Computed values

- Sn2As3P (Imm2): r²SCAN magnetic moment per atom 0.00 Bohr magnetons per atom
- Cs2CdTiMo4O16 (P-1), (001) surface: r²SCAN E_surf 0.20 J/m^2